formula	symmetry	theory	mass density [g/cm^3]	mean nearest-neighbour (NN) spacing [Å]	length of lattice vector a [Å]	c-axis length [Å]	mean Ga-site bond distance (CN = 4) [Å]	expt.
GaLiS₂	I-42d, no. 122	r²SCAN	2.926	2.319	5.577	10.28	2.283	GaLiS2 (Pna21): density 2.94 g/cm³ (calculated X-ray density)